[GGA-PBEsol] Ga4ZnSr2Ge3 (space group P-4m2, no. 115), neutral point defect V_Ga (site 3 of 3), 30-atom simulation cell: density of states within about 0.4 eV of the Fermi level = 0.320 states/eV per atom
[rev-vdW-DF2] Ir2Zr2SiGe (space group Pmn21, no. 31): density of states within about 0.4 eV of the Fermi level = 0.555 states/eV per atom